La6BiTe5 [C2/m]
functional: r²SCAN+rVV10
PDOS(EF) of lanthanum 5d orbitals per eV per atom of La: 0.87
PDOS(EF) of lanthanum 4f orbitals per eV per atom of La: 0.20
PDOS(EF) of bismuth 6s orbitals per eV per atom of Bi: 0.004
PDOS(EF) of bismuth 6p orbitals per eV per atom of Bi: 0.12
PDOS(EF) of tellurium 5s orbitals per eV per atom of Te: 0.004
PDOS(EF) of tellurium 5p orbitals per eV per atom of Te: 0.065

ZrGe [Pnma]
functional: r²SCAN
PDOS(EF) of zirconium 4d orbitals per eV per atom of Zr: 0.28
PDOS(EF) of germanium 4s orbitals per eV per atom of Ge: 0.005
PDOS(EF) of germanium 4p orbitals per eV per atom of Ge: 0.048

Gd11Ir3Br15 [P63/m]
functional: r²SCAN+rVV10
energy above the hull (EAH): 0.0 meV/atom
E_coh: 4.92 eV/atom
mass density: 6.51 g/cm3
E_form (SOC): -1.732 eV/atom

La2Ir3Al [R-3m]
functional: r²SCAN
Re(ε) at 633 nm: 2.4
imaginary permittivity ε″ at 633 nm: 23

Zr2Rh5Sb [Pbam]
functional: r²SCAN
PDOS(EF) of zirconium 4d orbitals per eV per atom of Zr: 0.019
PDOS(EF) of rhodium 4d orbitals per eV per atom of Rh: 0.052
PDOS(EF) of antimony 5s orbitals per eV per atom of Sb: 0.005
PDOS(EF) of antimony 5p orbitals per eV per atom of Sb: 0.022

Pt2TiAl [C2/m]
functional: r²SCAN
DOS at EF with SOC: 0.37 per eV per atom
binding energy per atom relative to free atoms (SOC included): 5.63 eV/atom

Ti3MoAu [Cmcm]
functional: r²SCAN
density of states at the Fermi energy: 0.67 per eV per atom

elpasolite Cs2NaTbF6
functional: HSE06
remark: 4f levels left out
calculated bandgap: 9.22 eV